{"compound": "PdNiSi2", "space_group": "Pmn2_1, no. 31", "system": "In_Si center (site 2 of 2), 1/16 substitution", "method": "PET-OMat-S (machine-learned potential)", "ΔE_sub [eV]": 0.68}
{"compound": "Na2CuP", "space_group": "Cmcm, no. 63", "system": "C_P center, 1/8 substitution", "method": "MACE-MPA-0 (machine-learned potential)", "ΔE_sub [eV]": 3.99}
{"compound": "MoN", "space_group": "P6_3/mmc, no. 194", "system": "Bi_Mo center (site 1 of 2), 1/16 substitution", "method": "LDA", "ΔE_sub [eV]": 6.60}
{"compound": "ordered In0.5Ga1.5O3", "space_group": "R3, no. 146", "system": "Mg_Ga center (site 1 of 3), 1/12 substitution", "method": "PBEsol+D3(BJ)", "remark": "doubtful: it includes the strain energy of another functional's geometry", "ΔE_sub [eV]": 0.18}
{"compound": "TaMoS2Se2", "space_group": "P-6m2, no. 187", "system": "Bi_Ta center, 1/4 substitution", "method": "optB88-vdW", "ΔE_sub [eV]": 5.21}
{"compound": "ThGa2", "space_group": "P6/mmm, no. 191", "system": "Y_Th center, 1/8 substitution", "method": "r2SCAN", "ΔE_sub [eV]": -0.12}
{"compound": "tetragonal WSi2", "space_group": "I4/mmm, no. 139", "system": "Cr_W center, -1.2% (001) epitaxial strain, dopant fraction 1/9", "method": "MACE-MPA-0 (machine-learned potential)", "ΔE_sub [eV]": 0.28}
{"compound": "Si4Ge3Sn", "space_group": "P3m1", "system": "In substituting for Sn, 1 in 4", "method": "MACE-MPA-0 (machine-learned potential)", "ΔE_sub [eV]": 0.40}
{"compound": "HfSnSi2O8", "space_group": "I-4m2, no. 119", "system": "Sb_Si center (site 2 of 2), 1/6 substitution", "method": "PET-OMat-S (machine-learned potential)", "ΔE_sub [eV]": 6.55}
{"compound": "Si6CGe5", "space_group": "Cm, no. 8", "system": "Sn_Si center (site 3 of 6), 1/18 substitution", "method": "r2SCAN", "remark": "doubtful: it includes the strain energy of another functional's geometry", "ΔE_sub [eV]": 0.61}
{"compound": "ordered SnS1.5Se0.5", "space_group": "P3m1, no. 156", "system": "Ga_Sn center (next to 6 S), +1% (0001) epitaxial strain, dopant fraction 1/8", "method": "SCAN", "remark": "doubtful: it includes the strain energy of another functional's geometry", "ΔE_sub [eV]": 1.04}
{"compound": "MgHfB4", "space_group": "Pmmm, no. 47", "system": "Ag_Mg center, 1/4 substitution", "method": "PBEsol", "ΔE_sub [eV]": 2.16}